Simulation summary

| compound | space group | case | theory | remark | result |
|---|---|---|---|---|---|
| Ti-Mn-Be-Os compound Ti₄Mn₂BeOs | P4/mmm | - | RPBE | - | calculated band gap E_g 0.0 eV |
| Sn₃Ge₄Si₃ | Cm | neutral germanium vacancy (VGe) (next to 3 Ge and 1 Si), 30-atom supercell | r2SCAN | - | average nearest-neighbor outward relaxation at the defect site -0.605 angstrom; maximum atomic displacement in the host lattice 2.269 angstrom |
| Hg₂AsI | R3m | germanium at the arsenic position (GeAs), on 1 of 7 sublattice sites | PBEsol | - | near-Fermi-level density of states (DOS, window half-width ≈ 0.4 eV) 0.116 states/eV per atom |
| GeSb₂Se₂Te₂ | R3m | 2D slab, 1-layer | rev-vdW-DF2 | doubtful | electron affinity 5.5 eV |